Calculated properties

r²SCAN on HSE06 geometries run on baddeleyite-type hafnium oxide, Ruᵢ center, charge -1, spin 1/2, about C1 symmetry, nucleus: Ru with 4 O at 2.04 to 2.28 Å and 5 Hf at 2.59 to 2.76 Å, part of the defect and with the most spin (remark: transition-metal guests' couplings missed their lab check; this charge is never the stable one; the orbital term is left out, and may be large) finished: isotropic ¹⁰¹Ru hyperfine coupling a = -104 MHz, axial ¹⁰¹Ru hyperfine coupling b (A∥ = a + 2b) = -20.6 MHz
DD-PBE0 on HSE06 geometries run on zincite (zinc oxide), Ru_Zn center, charge +1, spin 5/2, about C3v symmetry, nucleus: Ru with 4 O at 2.04 to 2.05 Å, part of the defect and with the most spin (remark: transition-metal guests' couplings missed their lab check; the orbital term is left out, and may be large) finished: isotropic ¹⁰¹Ru hyperfine coupling a = 84.6 MHz, axial ¹⁰¹Ru hyperfine coupling b (A∥ = a + 2b) = -0.03 MHz